First-principles data

InGaZnO4 (P2/m), N on O's site next to Si on Ga's site, Ga and Zn ordered in rows, charge +1, C1 symmetry
functional: HSE06 at r2SCAN's lattice
mean distance from Si to 3 O neighbours (for the defect's Si): 1.666 Å
bond length N-Si (at the defect): 1.760 Å

Mo(CH<sub>3</sub>NCH<sub>2</sub>) on Mo(321)
functional: rev-vdW-DF2
net Bader charge on the adsorbate: -0.57 e
work function change on adsorption (one adsorbate per 1.11 nm²): -0.52 eV
highest harmonic wavenumber of the adsorbate: 2974 cm-1

the gas-phase reaction Zn(NHMe)2 → Zn(NHMe) + NHMe
functional: a collision-limit estimate on r2SCAN-D4//PBE0-D3(BJ)
remark: not checked against measurements
log10 of an upper bound on the high-pressure rate constant in s⁻¹ (200 °C): -13.2
log10 of an upper bound on the high-pressure rate constant in s⁻¹ (300 °C): -7.5
log10 of an upper bound on the high-pressure rate constant in s⁻¹ (400 °C): -3.5

Y (P6<sub>3</sub>/mmc), slip by 1/3[1-100] on (0001)
functional: DFT (r2SCAN)
remark: not checked against measurements
unstable stacking fault energy (relaxed only along the normal): 198 mJ/m²
fraction of the slip at the energy's maximum (relaxed only along the normal): 0.6
greatest restoring stress (relaxed only along the normal): 2.55 GPa
fault energy after the whole slip (relaxed only along the normal): 140 mJ/m²

monoclinic ZrO<sub>2</sub> (P2<sub>1</sub>/c), germanium at the zirconium position (Ge<sub>Zr</sub>), charge -2, atom: O with 3 Zr at 2.10 to 2.16 Å and 1 Ge at 2.70 Å, 2.7 Å from the defect
functional: DFT (r2SCAN)
Bader charge of O (ground state): -1.32 e
change in the Bader charge of O (from the perfect crystal): 0.04 e

the reaction AlI2* → AlI* + I* on Al-terminated Al3Ti(110)
functional: RPBE//rev-vdW-DF2
remark: this method puts whole depositions too far uphill
reaction energy (each species adsorbed separately): 0.20 eV

Zr-doped rutile TiO<sub>2</sub> (1 Zr replacing Ti in 8 formula units), (001) film, +2% epitaxial strain, C2 phase, parent rutile axes a ≤ b
functional: r2SCAN+rVV10
remark: not checked against measurements; functionals disagree on how polar it is; the cell is polar, so this may be a frozen ferroelectric's response; undoped rutile TiO2 comes out much too soft; includes local shifts around the defects
ionic polarization from formal charges: 5.0 μC/cm²

Ru(0001) surface alloy with 25 at.% Mo in the outermost layer
functional: r2SCAN+rVV10
remark: the added element's arrangement is assumed
d-band centre of top-layer Mo relative to the Fermi level: -0.35 eV
d-band centre of top-layer Ru relative to the Fermi level: -1.50 eV

TiP2 (Pnma), r2SCAN structure, axes b < a < c
functional: PBEsol + Boltzmann transport with a constant mean free path
remark: the same calculation in r2SCAN missed its lab check; so anisotropic that a polycrystal's value can lie far from the mean
apparent carrier density from the size of the mean Hall coefficient at 295 K: 0.557 ×10²² cm⁻³
Hall mobility at 295 K per nm of mean free path: 3.11 cm²/(V s)

amorphous In-Zn oxide (In:Zn = 5:1), O atom (neighbours In at 2.08 Å (which has 4 O), In at 2.12 Å (6 O), Zn at 2.24 Å (5 O), In at 2.25 Å (6 O); 2.97 Å from the defect) at an O vacancy (charge +1; the missing O was bonded to 3 In; nearest metals In at 1.8 Å, In at 2.0 Å, In at 2.2 Å, In at 3.6 Å and In at 3.6 Å)
functional: LAK on r2SCAN geometries
remark: not checked against measurements; a learned potential made the glass; this form is never the stable one in HSE06
isotropic ¹⁷O hyperfine coupling: -25.3 MHz
principal ¹⁷O hyperfine value (smallest in size): -14.4 MHz
principal ¹⁷O hyperfine value (middle in size): -14.7 MHz
principal ¹⁷O hyperfine value (largest in size): -46.7 MHz

a vacancy of O at the head-to-tail 90° domain wall on (011) in polar orthorhombic (Pca21) HfO2, a twin that exchanges b and c, by the operation (a,c,b), charge +2, defect at (0.25, 0.75, 0.75) of the non-polar parent's cell, 3-fold O site, one defect per 74 Å² of wall
functional: LDA on r2SCAN+rVV10 geometries
remark: not checked against measurements; the periodic cell distorts the wall's potential step; uncorrected for its images' field, which can attract the wall
size of its energy difference between the two domains: 0.000 eV

Cl-covered cubic TaN(100) at a coverage of 10.4 Cl atoms/nm², starting from the clean surface, 0.77 nm^2 surface supercell
functional: r2SCAN+rVV10
remark: a rebuilt layer, which a real surface needn't reach; r2SCAN+rVV10's magnetism here may be an artefact; the slab may be too thin; the starting surface has a lower form
mean Bader charge before the modification (surface Ta bonded to 1 Cl of the added atoms): 1.90 e
mean Bader charge after the modification (surface Ta bonded to 1 Cl of the added atoms): 2.15 e
mean length of the intact back bonds to N before the modification (surface Ta bonded to 1 Cl of the added atoms): 2.189 Å
mean length of the intact back bonds to N after the modification (surface Ta bonded to 1 Cl of the added atoms): 2.203 Å

Pca2_1 Hf<sub>0.5</sub>Zr<sub>0.5</sub>O<sub>2</sub> (100) slab in vacuum (2 cation layers), polar along c, Hf and Zr ordered in alternate layers, after adsorption of 2 H<sub>2</sub>O on each face of the 26 Å² cell
functional: r2SCAN on r2SCAN+rVV10 geometries
remark: not checked against measurements; sensitive to the arrangement of H
vacuum level at the polarization's positive face minus that at its negative face: -0.17 eV

lone S adatom on free-standing phosphorene-like (puckered) monolayer SnS
functional: hybrid DFT (HSE06)
remark: such values missed their lab check
transition level above valence band (0/-2): 1.81 eV
transition level below conduction band (0/-2): 0.42 eV
transition level relative to the vacuum level (0/-2): -3.40 eV

amorphous SiO<sub>2</sub> with 1.4 free OH groups per nm², one impact of a neutral 25 eV H atom, incident along the normal, aimed at a point 0.1 Å from the highest Si atom, on a line that passes 1.28 Å from O at the top and 1.96 Å from H 0.1 Å above the top, slab at 0 K, depths below the host's highest atom, negative above it
functional: r2SCAN molecular dynamics
remark: the pseudopotentials make the closest collision's repulsion too low; one trajectory, not a mean; a learned potential made the glass
kinetic energy of the projectile (at 0.1 fs): 25.02 eV
kinetic energy of the projectile (at 1 fs): 24.98 eV
kinetic energy of the projectile (at 2 fs): 24.71 eV
kinetic energy of the projectile (at 2.9 fs): 23.68 eV
kinetic energy of the projectile (at 3.9 fs): 16.56 eV
kinetic energy of the projectile (at 4.6 fs): 0.90 eV

tetragonal P42/nmc ZrO<sub>2</sub> with Y and Ta substituting 3.12% and 3.12% of the cations, respectively, σ = 0, single SQS configuration, Zr<sub>30</sub>YTaO<sub>64</sub>
functional: r2SCAN+rVV10
volume per cation site: 33.67 Å³